Calculated properties

Li2Pd3Pb3(10-10) surface in P6_3/mcm / the study of adsorption in BEEF-vdW (on RPBE's structures) / standard deviation of the hydrogen adsorption energy over the BEEF-vdW ensemble: 0.12 eV / BEEF-vdW ensemble spread in ΔE_ads(CO): 0.15 eV / BEEF-vdW ensemble uncertainty in the adsorption energy difference between H and CO: 0.10 eV